{"formula": "BaLiTe₂", "sg": "No. 129", "xc": "r²SCAN+rVV10", "unscreened Drude ħω_p [eV]": 4.30, "lowest principal unscreened plasma frequency [eV]": 0.09, "lowest plasmon energy [eV]": 2.13, "optical transparency window width ΔE above the plasmon [eV]": 0.91, "fraction of incident sunlight absorbed by an opaque specimen [%]": 53, "luminous transmittance T_lum for a 10 nm thin film [%]": 90}
{"formula": "GaRu₅V₄", "sg": "No. 123", "xc": "r²SCAN", "unscreened Drude ħω_p [eV]": 3.83, "lowest principal unscreened plasma frequency [eV]": 1.63, "lowest plasmon energy [eV]": 12.95, "fraction of incident sunlight absorbed by an opaque specimen [%]": 39, "luminous transmittance T_lum for a 10 nm thin film [%]": 10, "hyperbolic bandwidth [eV]": 0.00}
{"formula": "Ba2Au2Sb", "sg": "C2/m", "xc": "r²SCAN+rVV10", "unscreened Drude ħω_p [eV]": 1.81, "lowest principal unscreened plasma frequency [eV]": 1.14, "lowest plasmon energy [eV]": 10.40, "fraction of incident sunlight absorbed by an opaque specimen [%]": 59, "luminous transmittance T_lum for a 10 nm thin film [%]": 35, "hyperbolic bandwidth [eV]": 0.00}
{"formula": "AgCu₄Mg₅", "sg": "No. 123", "xc": "r²SCAN", "unscreened Drude ħω_p [eV]": 8.25, "lowest principal unscreened plasma frequency [eV]": 7.93, "lowest plasmon energy [eV]": 11.52, "Q_LSP (−ε′/ε″) at 633 nm": 0.81, "fraction of incident sunlight absorbed by an opaque specimen [%]": 18, "luminous transmittance T_lum for a 10 nm thin film [%]": 21}
{"formula": "Er₅Sb₃", "sg": "No. 62", "xc": "r²SCAN+rVV10", "unscreened Drude ħω_p [eV]": 1.45, "lowest principal unscreened plasma frequency [eV]": 1.34, "lowest plasmon energy [eV]": 15.02, "fraction of incident sunlight absorbed by an opaque specimen [%]": 54, "luminous transmittance T_lum for a 10 nm thin film [%]": 39, "hyperbolic bandwidth [eV]": 0.00}
{"formula": "Ag₄In", "sg": "No. 43", "xc": "r²SCAN", "unscreened Drude ħω_p [eV]": 6.60, "Q_LSP (−ε′/ε″) at 633 nm": 0.95, "fraction of incident sunlight absorbed by an opaque specimen [%]": 22, "luminous transmittance T_lum for a 10 nm thin film [%]": 25, "hyperbolic bandwidth [eV]": 0.00, "average interband ε₂ between 800 and 2500 nm": 45}
{"formula": "Hf2Ni12P7", "sg": "P-6", "xc": "r²SCAN", "unscreened Drude ħω_p [eV]": 1.65, "lowest principal unscreened plasma frequency [eV]": 1.32, "lowest plasmon energy [eV]": 21.78, "fraction of incident sunlight absorbed by an opaque specimen [%]": 46, "luminous transmittance T_lum for a 10 nm thin film [%]": 31, "hyperbolic bandwidth [eV]": 0.00}
{"formula": "Au₈La₃Sn₃", "sg": "No. 71", "xc": "r²SCAN", "unscreened Drude ħω_p [eV]": 3.26, "lowest principal unscreened plasma frequency [eV]": 2.91, "lowest plasmon energy [eV]": 11.39, "Q_LSP (−ε′/ε″) at 633 nm": 0.64, "fraction of incident sunlight absorbed by an opaque specimen [%]": 35, "luminous transmittance T_lum for a 10 nm thin film [%]": 27}
{"formula": "Mg3CuZn2", "sg": "Cmcm", "xc": "r²SCAN", "unscreened Drude ħω_p [eV]": 6.32, "lowest principal unscreened plasma frequency [eV]": 5.60, "lowest plasmon energy [eV]": 11.99, "Q_LSP (−ε′/ε″) at 633 nm": 1.4, "fraction of incident sunlight absorbed by an opaque specimen [%]": 18, "luminous transmittance T_lum for a 10 nm thin film [%]": 18}
{"formula": "Hf₃Ir₄Sc", "sg": "No. 47", "xc": "r²SCAN", "unscreened Drude ħω_p [eV]": 5.39, "lowest principal unscreened plasma frequency [eV]": 4.03, "lowest plasmon energy [eV]": 14.51, "fraction of incident sunlight absorbed by an opaque specimen [%]": 43, "luminous transmittance T_lum for a 10 nm thin film [%]": 26, "hyperbolic bandwidth [eV]": 0.00}
{"formula": "Ga₅NiRh₄", "sg": "No. 123", "xc": "r²SCAN", "unscreened Drude ħω_p [eV]": 4.71, "lowest principal unscreened plasma frequency [eV]": 3.90, "lowest plasmon energy [eV]": 19.11, "fraction of incident sunlight absorbed by an opaque specimen [%]": 45, "luminous transmittance T_lum for a 10 nm thin film [%]": 30, "hyperbolic bandwidth [eV]": 0.00}
{"formula": "Ba₂CuZn", "sg": "No. 38", "xc": "r²SCAN", "unscreened Drude ħω_p [eV]": 3.18, "lowest principal unscreened plasma frequency [eV]": 2.61, "lowest plasmon energy [eV]": 6.83, "Q_LSP (−ε′/ε″) at 633 nm": 1.1, "fraction of incident sunlight absorbed by an opaque specimen [%]": 36, "luminous transmittance T_lum for a 10 nm thin film [%]": 49}